Calculated properties

| compound | space group | functional | result |
|---|---|---|---|
| Hf3Zr3GeSb2 | P-62m | r²SCAN | mean atomic volume 21.4 Å^3/atom |
| ScZn4 | I4/mmm | r²SCAN | electron occupation of the 3d subshell per scandium atom 2.2; centre of gravity of the occupied Sc 3d states with respect to the Fermi energy -1.56 eV; electron occupation of the 3d subshell per zinc atom 10; centre of gravity of the occupied Zn 3d states with respect to the Fermi energy -7.59 eV |
| ZrCoAl3 | Pnma | r²SCAN | Fermi-level DOS projected onto Zr 4d orbitals (per eV per Zr atom) 1.21; Fermi-level DOS projected onto Co 3d orbitals (per eV per Co atom) 0.87; Fermi-level DOS projected onto Al 3p orbitals (per eV per Al atom) 0.22 |
| HfTa3C4 | Pm-3m | r²SCAN | shear modulus 228 GPa; E-modulus 551 GPa; Poisson's ratio 0.21; density ρ 14 g/cc; hydrostatic bulk modulus 316 GPa; universal elastic anisotropy index 0.17 |